Simulation summary

According to RPBE-D3(0) on r²SCAN+rVV10 geometries, a single NH3 molecule on freestanding graphene with a pore formed by removing two fused rings (ten carbons) and capping each of the 8 edge atoms with one H (remark: r2SCAN+rVV10 missed its lab check on the few such cases measured) has an adsorption energy (in its physisorption well, negative if bound) of -0.330 eV.
According to transition-state theory on optB88-vdW//r²SCAN+rVV10, tetrakis(dimethylamido)hafnium adsorbed on a full inhibitor layer of HCOOH (bound by HCOOH → CHO2* + ½ H2; 7.4 per nm²) on clean tungsten (110) surface (surface cell area 1.48 nm², p = 10 Pa) (remark: not checked against measurements; with estimated vibrations) has a log10 of the equilibrium fractional coverage by the intact molecule, ignoring reactions (250 °C) of -6.5.
At the DFT-HSE06 level, oxygen vacancy near the Si2N2O/Si(001) interface (distance to interface 2 = 1.8 Å, in a-Si2N2O, Si coordination number 2) (remark: one site in one model; a lower state of another sort isn't counted; this method missed its lab check) shows an effective correlation energy U (charge +1) of 0.53 eV.
According to DFT-HSE06, oxygen vacancy in amorphous mixed In–Zn oxide, metal ratio In:Zn = 1:2 (site-averaged, Fermi level at the conduction band minimum (n-type limit), ½O2 reference) (remark: a learned potential made the glass; not checked against measurements) has a formation energy (charge +2) of 2.66 eV.
At the transition-state theory on r²SCAN+rVV10 level, bis(cyclopentadienyl)dimethylhafnium adsorbed on clean ruthenium (0001) surface (surface cell area 1.01 nm², p = 10 Pa) shows a log10 of the equilibrium fractional coverage by the intact molecule, ignoring reactions (250 °C) of 0.0.
At the transition-state theory on ωB97M-V//r²SCAN+rVV10 level, the reaction [C4H7O2]* + HfCl4 → Cl* + [C4H7O2]HfCl3 at a full inhibitor layer of butanoic acid (bound by nPrCOOH + OH* → C4H7O2* + H2O; 3.4 per nm²), less one molecule per cell, on a-SiO2 with a surface OH coverage of 4.1 per nm² (surface cell area 1.45 nm², p = 10 Pa) (remark: not checked against measurements; a higher saddle may lie on the way; an unconfirmed saddle; one patch of a glass that a learned potential made; the separated products may be too high; the slab has a lower form; with estimated vibrations) shows a log10 of the net rate per site in s⁻¹, ignoring competing reactions (150 °C) of -11.4, a log10 of the net rate per site in s⁻¹, ignoring competing reactions (250 °C) of -6.0 and a log10 of the net rate per site in s⁻¹, ignoring competing reactions (350 °C) of -2.9.
According to LAK on r²SCAN geometries, an O atom (bonded to 2 Ga and 1 Zn; 3.78 Å from the defect) at interstitial H (charge -1; as a hydroxyl; nearest metals Ga at 2.5 Å, In at 2.6 Å, In at 2.9 Å, Ga at 2.9 Å and In at 3.0 Å) in amorphous InGaZnO4 of low density (5.24 g/cm³) (remark: such values missed their lab check; a learned potential made the glass; metals trap two of the electrons, and in HSE06 such forms are almost never as stable as charge +1; includes a lasting rearrangement of the glass) has a quadrupole coupling C_Q of ¹⁷O of 4.95 MHz.
According to DFT-r2SCAN, interstitial H in amorphous Ga-Zn oxide (Ga:Zn = 1:1) (charge +1, as a hydroxyl whose O is bonded to Zn at 2.05 Å, Zn at 2.05 Å, Ga at 2.19 Å, with the next O 2.0 Å from H) (remark: a learned potential made the glass; this method's wavenumbers just missed their lab check) has a harmonic O-H stretch wavenumber of 3515 cm-1, a O-H bond length of 0.977 Å and a Bader charge of H of 0.59 e.
At the ωB97M-V//ωB97X-D3(BJ) level, Rh(CO)(PH3)⁺ → PH3⁺ + Rh(CO) (gas phase) (remark: not checked against measurements; a ground state's spin is unsure) shows a dissociation energy at 0 K of 4.10 eV.
According to DFT-HSE06, aluminum-site ruthenium (Ru_Al) in corundum (Al2O3) (spin-polarized, total moment 1 μB at charge state -4 and 0 μB at charge state -5) (remark: one charge is never the lowest (negative U); an unsure charge correction; such energies were too low in their lab check) has a vertical photoionization energy (electron release from charge -5) of 1.88 eV and a vertical emission energy if radiative (hole capture at charge -5) of 6.23 eV.
According to harmonic transition-state theory on RPBE//rev-vdW-DF2, the reaction SiFI* → SiI* + F* on Ni/Si-terminated NiSi(111) has a log10 of the backward rate constant in s⁻¹ (300 °C, per site at unit coverages) of -1.7.
According to DD-RSH-CAM, Re on Mo's site in 3R-MoS2 (space group R3m) (remark: this charge state isn't settled) has a distance from the Re atom to its nearest neighbour, S (charge -1) of 2.33 Å and a displacement of the Re atom from the lattice site (charge -1) of 0.23 Å.
According to r²SCAN+rVV10, the reaction Si-O + H2O → Si-OH + H-O of one molecule with one Si-O bond in Si4O5N2 in non-crystalline form (in the reaction product, for a 1.61 Å bond chosen as representative, where the Si under attack was bound to 3 O and 1 N and the departing O to 2 Si at 149° to the bond) (remark: a learned potential made the glass; other bonds change too) has a Bader charge of the attacked Si of 3.23 e, a Bader charge of the leaving O of -1.42 e, a Bader charge of the molecule's O of -1.52 e and a Bader charge of the transferred H of 0.62 e.
At the r²SCAN-D4/SMD//B3LYP-D4 level, the aqueous cleavage of the Si-O bond of SiF3-OB(OH)3⁻ (a cluster model of borosilicate glass) by F⁻ (microsolvated by 3 extra waters, 1 mol/L etchant, associative route) (remark: this method missed its lab check; continuum solvation is poor at so high a charge) shows a Gibbs energy of the third intermediate relative to the separated reactants (adduct, 25 °C) of -6.4 kJ/mol, a Gibbs energy of the fourth transition state relative to the separated reactants (Si-O breaks, 25 °C) of 20.0 kJ/mol and a Gibbs energy of the product complex relative to the separated reactants (25 °C) of -6.7 kJ/mol.
At the DFT-r2SCAN level, silicon (space group Fd-3m) substitutionally doped with tellurium to 3.9×10²⁰ atoms/cm³ (0.781 atomic percent) (periodic dopants in the neutral charge state, lattice vectors of the r2SCAN-relaxed undoped host, spin-orbit effects omitted) (remark: not checked against measurements) shows a dopant scattering potential for electrons (rms matrix element times cell volume, between states 0.58 Å⁻¹ apart and 0.04 eV from the band edge) of 29 eV Å³.
According to LAK on r²SCAN geometries, an In atom (bonded to 6 O; 3.86 Å from the defect) at an O vacancy holding one H (charge +1; as H on metal; the missing O was bonded to 3 In and 1 Ga; nearest metals Ga at 2.0 Å, In at 2.3 Å, In at 2.4 Å, In at 2.5 Å and In at 2.9 Å) in amorphous In-Ga-Zn-O (In:Ga:Zn = 3:1:1) (remark: such values missed their lab check, which had only other elements; a learned potential made the glass) has a quadrupole coupling C_Q of ¹¹⁵In of 227 MHz.
At the B2GP-PLYP-D3(BJ)//ωB97X-D3(BJ) level, the gas-phase ion-pair formation e⁻ + Hnacnac → CH3NC(CH3)CHC(CH3)NH⁺ (rearranged) + CH3⁻ + e⁻ (parent molecule: N,N'-dimethyl-2,4-pentanediimine (enamine)) (remark: not checked against measurements) shows a thermochemical threshold energy at 0 K of 7.80 eV.
According to PBE0-D3(BJ)//ωB97X-D3(BJ), cleavage of the OsOF3–F bond in gas-phase OsOF4 (remark: not checked against measurements) has a bond dissociation energy at 0 K of 3.65 eV.
At the r²SCAN on HSE06 geometries level, a germanium self-interstitial (Ge_i) in zinc-blende Si0.5Ge0.5 (an ordered alloy, charge +1, spin 1/2, about Cs symmetry, nucleus: Si with 4 Ge at 2.40 to 2.51 Å and 1 Si at 2.44 Å, 2.44 Å from the atom with the most spin, mean of 2 alike) (remark: this charge is never the stable one) shows a net spin on the atom (in its Voronoi cell) of 0.038 electrons.
At the transition-state theory with Eckart tunneling on PW6B95-D3(BJ)//ωB97X-D3(BJ) level, the gas-phase reaction HfI4 + SiH(NH2)3 → HfHI3 + SiI(NH2)3 (second reactant: a molecular model of a hydride on nitride; surface modeled: silicon nitride) (remark: not checked against measurements; in ωB97M-V at 300 °C it's limited by the products' separation, so only an upper bound; another of the model's groups binds in the highest saddle, which may lie too low; overstated, as the saddle lies below the reactants) shows a log10 of the rate constant in cm³ molecule⁻¹ s⁻¹ (100 °C, high-pressure limit) of -22.4, a log10 of the rate constant in cm³ molecule⁻¹ s⁻¹ (200 °C, high-pressure limit) of -19.3, a log10 of the rate constant in cm³ molecule⁻¹ s⁻¹ (300 °C, high-pressure limit) of -17.3 and a log10 of the rate constant in cm³ molecule⁻¹ s⁻¹ (400 °C, high-pressure limit) of -16.0.
According to HSE06 on r²SCAN geometries, an O atom (bonded to 1 In and 2 Zn at 1.93 to 2.04 Å) in a-In-Zn-O (cation ratio In:Zn = 1:1) (sample 4, generated by quenching, no defect introduced) (remark: such values missed their lab check; a learned potential made the glass) has a quadrupole coupling C_Q of ¹⁷O of 4.19 MHz.
According to rev-vdW-DF2, Pt(CH3)3* → Pt(CH3)2* + CH3* on Pt(111) (remark: this method puts whole depositions too far uphill) has a reaction energy (each species adsorbed separately) of -0.18 eV.
At the DFT-HSE06 level, indium-site zinc next to the hydrogen interstitial (Zn_In–H_i) in cubic In2O3 (charge +1, spin 1/2, on the In site with 6 O at a mean 2.19 Å, about C1 symmetry, nucleus: Zn with 4 O at 1.97 to 2.12 Å, part of the defect, 2.61 Å from the atom with the most spin) (remark: the isotropic part lacks core polarization) shows a principal ⁶⁷Zn hyperfine value (smallest in size) of -17.6 MHz, a principal ⁶⁷Zn hyperfine value (middle in size) of -21.3 MHz and a principal ⁶⁷Zn hyperfine value (largest in size) of -22.2 MHz.
At the DFT-HSE06 level, silicon-site boron next to nitrogen-site oxygen (B_Si–O_N) in β-Si3N4 (space group P63/m) (charge -1, spin 1/2, on the N site with 3 Si at a mean 1.74 Å, about C1 symmetry, nucleus: Si with 4 N at 1.71 to 1.80 Å and 1 B at 2.27 Å, 2.27 Å from the atom with the most spin) (remark: this charge is never the stable one) shows a net spin on the atom (in its Voronoi cell) of 0.112 electrons, a net s spin on the atom (in its PAW sphere) of 0.001 electrons, a net p spin on the atom (in its PAW sphere) of 0.030 electrons and a net d spin on the atom (in its PAW sphere) of 0.030 electrons.
According to r²SCAN+rVV10, tetragonal (P42/nmc) ZrO2 with Ce on 9.38% of the cation sites (stress-free, one quasi-random Zr29Ce3O64 cell) has a volume per cation site of 34.16 Å³.
At the r²SCAN + Boltzmann transport with a constant mean free path level, Chevrel-phase YMo6S8 (at the r2SCAN equilibrium geometry) (remark: not checked against measurements) shows a transverse orbital magnetoresistance Δρ/ρ (averaged over three axes, with field times mean free path at 100 T nm) of 1.2 %, a transverse orbital magnetoresistance Δρ/ρ (averaged over three axes, with field times mean free path at 1000 T nm) of 30 %, a longitudinal orbital magnetoresistance Δρ/ρ (averaged over three axes, with field times mean free path at 100 T nm) of 0.46 % and a longitudinal orbital magnetoresistance Δρ/ρ (averaged over three axes, with field times mean free path at 1000 T nm) of 15 %.
According to r²SCAN+rVV10 on rescaled PBEsol geometries, the loosely packed step along the [11-2] direction on the (111) facet of NiSi2 (CaF2-type, unreconstructed vicinal (132), 7.6 Å wide terraces terminated by a complete Si-Ni-Si trilayer, stoichiometric monolayer-high step, lowest-energy edge (PBEsol, midpoint of the chemical potential range), least coordinated atom Si (CN = 5)) (remark: this method missed its lab check) has a step formation energy per period of 1176 meV and a step formation energy per length of 178.6 meV/Å.
At the DFT-r2SCAN level, Li on Zn's site in wurtzite ZnO (space group P63mc) (in its lowest form at each charge) (remark: not checked against measurements) shows a lowest principal value of the elastic dipole (positive if it expands the crystal) (charge -1, Fermi level at the valence band top) of -4.0 eV, a middle principal value of the elastic dipole (positive if it expands the crystal) (charge -1, Fermi level at the valence band top) of -4.0 eV and a highest principal value of the elastic dipole (positive if it expands the crystal) (charge -1, Fermi level at the valence band top) of -3.5 eV.
According to DFT-HSE06, Ti_Mo in free-standing monolayer 2H-MoSe2 (remark: such values missed their lab check) has a transition level above valence band (+1/0) of -0.01 eV, a transition level below conduction band (+1/0) of 1.99 eV, a transition level relative to the vacuum level (+1/0) of -5.73 eV, a transition level above valence band (0/-1) of 0.79 eV, a transition level below conduction band (0/-1) of 1.18 eV and a transition level relative to the vacuum level (0/-1) of -4.93 eV.
According to rev-vdW-DF2//r²SCAN+rVV10, the reaction N-H* + MoO2Cl2 → N-MoO2Cl* + HCl (first ligand exchange) on TiN(111), with a full layer of NH in the places of the next N (0.93 nm² cell) (remark: not checked against measurements; other bonds change too) has a reaction energy (from the separated reactants to the adsorbed products, before desorption) of -1.10 eV.
At the PBE0-D3(BJ)//ωB97X-D3(BJ) (ωB97X-V for some structures) level, the reaction MoCl5(g) + SiH4(g) → Mo(SiH3)Cl4(g) + HCl(g) (remark: not checked against measurements) shows an activation enthalpy at 298 K (from separated reactants, doublet path) of 65.0 kJ/mol.
According to LAK on r²SCAN geometries, a Ga atom (neighbours O at 1.84, 1.85 and 1.86 Å; nearest metal Ga at 2.94 Å; 1.66 Å from the defect) with the most spin in its sphere at an O vacancy (charge +1; the missing O was bonded to 3 Ga; nearest metals Ga at 1.7 Å, Ga at 1.8 Å, Ga at 2.1 Å, Ga at 3.1 Å and Ga at 3.1 Å) in am-Ga2O3 (remark: not checked against measurements; a learned potential made the glass; the isotropic part lacks core polarization; this form is never the stable one in HSE06) has an isotropic ⁶⁹Ga hyperfine coupling of 2551 MHz, a principal ⁶⁹Ga hyperfine value (smallest in size) of 2474 MHz, a principal ⁶⁹Ga hyperfine value (middle in size) of 2475 MHz and a principal ⁶⁹Ga hyperfine value (largest in size) of 2705 MHz.